{"formula": "Ge3Si2C", "sg": "P3m1", "case": "neutral V_{C} center, 24-site supercell, all Δμ = 0 relative to the elemental phases", "xc": "PET-OMAD-S (machine-learned potential)", "formation energy [eV]": -1.78}
{"formula": "Sn3GeSi10", "sg": "Cm", "case": "neutral Ge_{Si} center (site 2 of 10), 42-site supercell, all Δμ = 0 relative to the elemental phases", "xc": "DFT (LDA)", "remark": "doubtful: it includes the strain energy of another functional's geometry", "formation energy [eV]": -0.10}
{"formula": "Hf4Zr3N8", "sg": "C2/m", "case": "neutral B interstitial, 30-atom cell, from the pure elements", "xc": "DFT-r2SCAN", "remark": "doubtful", "formation energy [eV]": 2.63}
{"formula": "trititanium aluminide", "sg": "I4/mmm", "case": "neutral B_{i} center, supercell of 36 atoms, under titanium-rich conditions", "xc": "DFT-r2SCAN", "formation energy [eV]": -0.17}
{"formula": "lead zirconate", "sg": "Imma", "case": "neutral O_{i} center, 30-site supercell, all Δμ = 0 relative to the elemental phases", "xc": "DFT-PBEsol", "formation energy [eV]": 2.74}
{"formula": "Mo2S3Se", "sg": "R3m", "case": "neutral Mo vacancy (site 2 of 4), 36-atom cell, from the pure elements", "xc": "optB88-vdW", "remark": "doubtful: it includes the strain energy of another functional's geometry", "formation energy [eV]": 5.12}
{"formula": "HfNi3Ge2", "sg": "P6_3/mmc", "case": "neutral Hf_{Ni} center (14-fold site), 36-site supercell, all Δμ = 0 relative to the elemental phases", "xc": "PET-OMat-S (machine-learned potential)", "formation energy [eV]": 0.23}
{"formula": "HfPdAu2", "sg": "Pmmn", "case": "neutral Hf_{Au} center, 32-site supercell, all Δμ = 0 relative to the elemental phases", "xc": "MACE-MPA-0 (machine-learned potential)", "formation energy [eV]": 0.69}